Simulation summary

compound & space group & case & theory & result \\
\hline
MnTi3Se6 & R-3 & (2-1-16) surface & r2SCAN meta-GGA & work function 4.75 eV \\
(001)-oriented BaSb$_{8}$ surface & #2 & - & r2SCAN meta-GGA & surface energy 0.36 J/m² \\
TaNbC$_{2}$ & #166 & - & r2SCAN, from the optical spectrum & plasma energy of the free electrons 7.29 eV \\
AsSe$_{2}$ & #4 & - & G0W0 with spin-orbit coupling & computed band gap 1.53 eV \\
Ho$_{3}$Sc$_{2}$S$_{7}$ & #8 & gap: HSE06, wavelength: 365, period: 100, width: 30, height: 150 & PBEsol, with independent particles & film's refractive index n at 365 nm 3.49; film's extinction coefficient k at 365 nm 1.33 \\
YbMg$_{2}$Bi$_{2}$ & #164 & - & r2SCAN+rVV10 & free path beyond which half of the heat is carried at 300 K by the Boltzmann equation in r2SCAN 23.2 nm; share of the heat-carrying phonons' scattering that is by four-phonon collisions at 300 K by the Boltzmann equation in r2SCAN 23.6 % \\
InAlSeS$_{2}$ & #9 & start: r²SCAN, carriers: electrons & G0W0@r2SCAN, with spin-orbit coupling where it matters, averaged at 300 K & mean electron mass by G0W0 0.29 mₑ \\
MoCr$_{3}$ & #63 & - & r2SCAN meta-GGA & shear modulus 118 GPa; Young's modulus 278 GPa \\
CdAlSbS & #160 & - & r2SCAN+rVV10 & formation energy -0.56 eV per atom \\
Cu$_{2}$MgSiS$_{4}$ & #31 & - & an optimally tuned hybrid (PBE-based) & tuned share of exact exchange at short range 25.6 %; spread of the Wannier function that it's tuned on 3.56 Å² \\
BaSr2OsO6(O2) & P2/m & - & r2SCAN meta-GGA & formation energy -2.10 eV per atom \\
LiTaNb$_{2}$ & #65 & - & r2SCAN meta-GGA & shear modulus 31 GPa; Young's modulus 83 GPa \\
(010)-oriented TiV$_{2}$O$_{4}$ surface & #65 & - & r2SCAN+rVV10 & surface energy 1.47 J/m² \\
Ca$_{6}$HfO$_{8}$ & #225 & - & r2SCAN meta-GGA & density 4.20 g/cm³; energy above competing phases 12 meV/atom; cohesive energy 6.12 eV/atom \\
(201)-oriented Fe$_{5}$Ir surface & #65 & - & r2SCAN meta-GGA & surface energy 2.64 J/m² \\
BeZnGe$_{2}$Sb$_{4}$ & #121 & - & HSE06 hybrid DFT & density 5.47 g/cm³; energy above competing phases 29 meV/atom \\
(001)-oriented Sr$_{3}$Al$_{2}$Ge$_{2}$ surface & #71 & - & r2SCAN meta-GGA & work function 1.82 eV \\
Cd5Te4S & R3m & - & r2SCAN meta-GGA & shear modulus 14 GPa; Young's modulus 39 GPa \\
Zr2Al4C5 & R-3m & - & r2SCAN meta-GGA & formation energy -0.50 eV per atom \\
(11$\bar{2}$0)-oriented FeZrSbO$_{6}$ surface & #149 & - & r2SCAN meta-GGA & surface energy 1.32 J/m² \\
NaAg$_{3}$Al$_{2}$ & #191 & - & r2SCAN meta-GGA & shear modulus 37 GPa; Young's modulus 96 GPa \\
Ga2Si2O7 & P-1 & - & HSE06 hybrid DFT & computed band gap 5.75 eV \\
CdAl$_{12}$O$_{19}$ & #194 & - & G0W0 with the Bethe-Salpeter equation (from r2SCAN) & computed optical gap by G0W0 and the Bethe-Salpeter equation 3.83 eV; energy of the lowest direct exciton by G0W0 and the Bethe-Salpeter equation 3.83 eV; binding energy of the lowest singlet exciton on G0W0's levels 0.838 eV \\
Cs2V5O13 & I4mm & - & Meep, on r2SCAN+U with the gap of HSE06 & wire-grid extinction ratio at 365 nm 1.2 dB; wire-grid transmittance at 365 nm 90 % \\